Calculated properties

At the transition-state theory on rev-vdW-DF2//r2SCAN+rVV10 level, the reaction O-SiH2(NHtBu)* + NH3 → O-SiH(NH2)(NHtBu)* + H2 (co-reactant's ligand exchange; following O-H* + SiH2(NHtBu)2 → O-SiH2(NHtBu)* + tBuNH2; the grafted Si is bonded to one O of the surface) on α-cristobalite SiO2(101) slab with 4.9 single Si–OH groups per square nanometer of surface (A_cell = 1.63 nm²) (remark: r2SCAN+rVV10 missed its lab check on barriers; a higher saddle may lie on the way) shows a log10 of the rate of crossing the barrier in s⁻¹ (from the gas at 1 Torr, per free site, 100 °C) of -10.1, a log10 of the rate of crossing the barrier in s⁻¹ (from the gas at 1 Torr, per free site, 200 °C) of -7.8, a log10 of the rate of crossing the barrier in s⁻¹ (from the gas at 1 Torr, per free site, 300 °C) of -6.3, a log10 of the rate of crossing the barrier in s⁻¹ (from the gas at 1 Torr, per free site, 400 °C) of -5.3, a log10 of the rate constant of crossing the barrier in s⁻¹ (from the adsorbed state, 100 °C) of -7.5 and a log10 of the rate constant of crossing the barrier in s⁻¹ (from the adsorbed state, 200 °C) of -3.7.